compound & space group & case & method & remark & isotropic component of the aluminum-27 hyperfine interaction [MHz] & b(²⁷Al) = (A∥ − A_iso)/2 [MHz] \\
\hline
wurtzite AlN & P63mc & O on N's site next to Zr on Al's site, charge -1, spin 1/2, about Cs symmetry, nucleus: Al with 4 N at 1.87 to 1.89 Å, 2.95 Å from the atom with the most spin, mean of 2 alike & PBEsol on HSE06 geometries & the isotropic part lacks core polarization & 11.1 & 1.21 \\
alpha-Al2O3 & - & germanium-carbon pair (GeAl–CO), charge 0, spin 1/2, about C1 symmetry, nucleus: Al with 5 O at 1.85 to 2.03 Å and 1 C at 2.00 Å, 2.0 Å from the atom with the most spin & r2SCAN on HSE06 geometries & the isotropic part lacks core polarization & 23.0 & 4.52 \\